DFT results

We ran mBEEF on C15 ZrZn2 and found that its DOS within ~0.2 eV of EF is 1.253 states/eV per atom.
When orthorhombic NbZr2N (Immm, no. 71) is calculated with AM05, the DOS within ~0.2 eV of EF is 0.696 states/eV per atom and the average band velocity magnitude at EF is 2.628 10⁵ m/s.
We ran r²SCAN on tetragonal CaCuZn2Se4 (I-42m, no. 121) (uniaxial strain ε = -1.2% along [110]) (remark: doubtful: the average over energy may be far from the value at the Fermi level itself, and can even change the other way) and found that its DOS within ~0.2 eV of EF is 0.958 states/eV per atom.
We ran r²SCAN on permingeatite (Cu3SbSe4) (-1.5% biaxial strain parallel to (110)) and found that its DOS within ~0.2 eV of EF is 0.252 states/eV per atom, its strain energy per atom is 3.449 meV atom⁻¹ and its average in-plane stress (tensile positive) is -1.551 GPa.
We ran r²SCAN on K2TcFCl5 (I4mm) and found that its DOS within ~0.2 eV of EF is 1.289 states/eV per atom.
When hexagonal W2TiS6 (P-6m2, no. 187) is calculated with r2SCAN+rVV10, the DOS within ~0.2 eV of EF is 0.173 states/eV per atom.
We ran GGA-PBEsol on rhombohedral FeCo3Ni3 (R3m, no. 160) and found that its DOS within ~0.2 eV of EF is 1.161 states/eV per atom, its spin polarisation near the Fermi level is -65.27 % and its max. atomic spin moment ms is 2.236 μB.
When orthorhombic RhAgCu2 (Pmm2, no. 25) is calculated with HSE, the DOS within ~0.2 eV of EF is 0.408 states/eV per atom.
We ran HSE06+D3(BJ) on monoclinic As2Te5 (C2/m, no. 12) (-1% biaxial strain parallel to (100)) and found that its DOS within ~0.2 eV of EF is 0.032 states/eV per atom.
When trigonal AgLaPt2Al2 (P-3m1, no. 164) (lattice fixed to that of MgLaPt2Al2) is calculated with SCAN+rVV10, the DOS within ~0.2 eV of EF is 0.492 states/eV per atom.
We ran HSE on triclinic Ir4Al5 (P-1, no. 2) (lattice fixed to that of Ag4Al5) and found that its DOS within ~0.2 eV of EF is 0.476 states/eV per atom.
We ran OFR2 on orthorhombic CaCuO2 (Cmmm, no. 65) ((010) in-plane biaxial strain of +3%, no out-of-plane cell relaxation) and found that its DOS within ~0.2 eV of EF is 0.277 states/eV per atom.